Simulation summary

| compound | case | theory | remark | result |
|---|---|---|---|---|
| amorphous InGaZnO4 (cooled at 270 K/ps) | In atom (bonded to 6 O; 2.63 Å from the defect) at interstitial H (charge +1; as a hydroxyl; nearest metals Ga at 2.4 Å, In at 2.6 Å, In at 2.8 Å, Zn at 2.9 Å and Ga at 3.1 Å) | r2SCAN meta-GGA | such values missed their lab check, which had only other elements; a learned potential made the glass | ¹¹⁵In NQCC (C_Q) 235 MHz; EFG asymmetry parameter η 0.52 |
| SiO₂ (amorphous, 4.1 surface OH per nm²) | Al atom (in C4H10AlO; bonded to O and C, and to O of the surface) of reacted AlMe2(OiPr) (split into C4H10AlO (on O) and CH3 (on Si)), surface coverage 0.69 nm⁻² | HSE06 ΔSCF on r2SCAN+rVV10 geometries | not checked against measurements; one small patch, and a learned potential made the glass; the surface is metastable, as it has a lower form; other products may be lower | Al 2p3/2 XPS chemical shift with respect to Al bound to O and 2 C in gas-phase dimethylaluminium isopropoxide 0.88 eV |